{"compound": "Al1 C2 Pb1 Y6", "space_group": "#123", "system": "-3% (001) biaxial strain, out-of-plane dimension fixed", "method": "DFT-PBE", "remark": "doubtful: it includes the strain energy of another functional's geometry", "energy difference ΔE with respect to the unstrained lattice [meV/atom]": 78.03}
{"compound": "As1 Ga1 In1 P1", "space_group": "#156", "method": "SevenNet-l3i5 (machine-learned potential)", "cell volume per atom [Å³/atom]": 25.2}
{"compound": "Ba1 In2 Te4", "system": "ultrathin sheet, lattice fixed to that of BaBi2Te4", "method": "DFT (LDA)", "ionization potential (IP) [eV]": 5.93}
{"compound": "Al1 B3 N4", "space_group": "#44", "system": "pressure: 1 GPa", "method": "GFN1-xTB (tight binding)", "remark": "doubtful: it relaxed to a cell whose proportions differ from the given one's by over 8%", "cell volume per atom [Å³/atom]": 10.8}
{"compound": "Bi1 Li2 Nb1 O6", "space_group": "#148", "system": "-0.5% (0001) biaxial strain", "method": "DFT-PBE", "(0001) out-of-plane strain [%]": 0.431}
{"compound": "Al1 W6", "space_group": "#69", "method": "DFT-PBE", "density of states within about 0.2 eV of the Fermi energy [states/eV per atom]": 0.487}
{"compound": "Ge3 N8 Si3", "space_group": "#174", "system": "-2% [0001] uniaxial strain", "method": "DFT-PBE", "cell volume per atom [Å³/atom]": 11.6}
{"compound": "Bi1 Br6 Cs2 Na1", "space_group": "#225", "method": "DFT-PBE", "theoretical bandgap energy [eV]": 3.07}
{"compound": "rocksalt lithium chloride", "experiment": "band gap 9.4 eV (NaCl structure)", "method": "DFT-PBE", "theoretical bandgap energy [eV]": 6.20}
{"compound": "Li2TaNbO6", "space_group": "P4/m", "method": "DFT-PBEsol", "bulk modulus [GPa]": 155}
{"compound": "In6 S1 Si1", "space_group": "#187", "method": "DFT-PBE", "mass per unit volume [g/cc]": 5.042, "mean NN distance [angstrom]": 2.719, "unit-cell parameter a [angstrom]": 4.842, "unit-cell edge length c [angstrom]": 12.15, "average distance from the Si site to its 2 nearest neighbors [angstrom]": 2.710}
{"compound": "C2 Si1 Ti1", "space_group": "#156", "system": "P3m1 ordered phase, 25% dissimilar pairs", "method": "DFT-PBE", "theoretical bandgap energy [eV]": 1.15}
{"compound": "Au1 Rb1 Se1", "space_group": "#63", "system": "+2.4% (100) biaxial strain, out-of-plane dimension fixed", "method": "PW91", "conduction-band effective mass [m_e]": 0.58}
{"compound": "tantalum disilicide", "space_group": "#70", "method": "DFT (LDA)", "density of states at the Fermi level [states/eV per atom]": 0.319}
{"compound": "CsCl-type MnNi", "method": "AM05", "remark": "without LO-TO splitting", "maximum zone-center phonon frequency (no LO-TO splitting) [cm-1]": 260}
{"compound": "Ca3In2P4", "space_group": "Pnnm", "method": "SevenNet-0 (machine-learned potential)", "cell volume per atom [Å³/atom]": 24.2}